Calculations on a surface Ag atom (bonded to H and 9 Ag; 0.1 Å above the adsorbate-free surface's top heavy atom; one of 3 alike) beside the adsorbed product of the step H2O → OH* + H* (H2O dissociates at a bond to H) on bare Ag(111) (coverage 0.87 per nm²) with PBEsol ΔSCF on r²SCAN+rVV10 geometries (remark: the product may have lower forms) yield a core-level Ag 3d5/2 binding energy (from the Fermi level, calibrated to one measured line) of 368.27 eV and a core-level Ag 3d5/2 binding-energy shift (relative to the substrate's own line) of -0.05 eV.